First-principles data

[r2SCAN] Mg4Ni (No. 72): partial DOS of Ni 3d states at EF per eV and Ni atom = 0.35
[r2SCAN] Ba2Ag5Sn3 (Ibam): partial DOS of Ba 5d states at EF per eV and Ba atom = 0.55, partial DOS of Ag 4d states at EF per eV and Ag atom = 0.068, partial DOS of Sn 5s states at EF per eV and Sn atom = 0.039, partial DOS of Sn 5p states at EF per eV and Sn atom = 0.73